Calculated properties

Task: estimate the PBE0-D3(BJ) result for gaseous ReO3(OiPr).
Answer: r<sub>min</sub>(Re–O), centre to ligand 1.691 Å, longest center-to-ligand Re-O distance 1.832 Å, intrinsic atomic orbital charge on the central Re 2.09 e and Bader charge of the central Re atom 2.94 e

Q: What does ωB97X-D3(BJ) give for gaseous Re(OH)4⁻ (triplet, anion of: tetrahydroxorhenium) (remark: a ground state's spin is unsure)?
A: The shortest center-to-ligand Re-O distance is 1.925 Å, the center-to-ligand d<sub>max</sub>(Re–O) is 2.010 Å, the smallest oxygen–rhenium–oxygen angle is 85 deg and the largest O–Re–O bond angle is 180 deg.

Q: What does ωB97X-D3(BJ) give for gaseous ReO2(OH) (name: hydroxodioxorhenium)?
A: The shortest center-to-ligand Re-O distance is 1.680 Å, the center-to-ligand d<sub>max</sub>(Re–O) is 1.845 Å, the smallest oxygen–rhenium–oxygen angle is 115 deg and the largest O–Re–O bond angle is 125 deg.